Computed values

Crystal & Case & Theory & C$_{Q}$(¹⁴N) [MHz] & net unpaired spin inside the atomic Voronoi polyhedron [electrons] \\
\hline
wurtzite AlN & hafnium-zirconium pair (Hf$_{\mathrm{Al}}$–Zr$_{\mathrm{Al}}$), charge +1, spin 1/2, about C1 symmetry, nucleus: N with 2 Al at 1.85 to 1.87 Å, 1 Hf at 2.04 Å and 1 Zr at 2.08 Å, 2.08 Å from the atom with the most spin & r²SCAN on HSE06 geometries & 0.86 & 0.068 \\